Q: What does DFT-PBEsol give for InLaS2 in R3m, No. 160?
A: The electron effective mass is 1.12 m_e.

Task: estimate the DFT-PBEsol result for HgPb2ICl3 in Cm.
Answer: electron effective mass 0.28 m_e

Q: What does DFT (LDA) give for InSe3 in P1?
A: The electron effective mass is 0.24 m_e.

Q: What does DFT-r2SCAN give for RhVGe in F-43m, No. 216?
A: The electron effective mass is 0.38 m_e.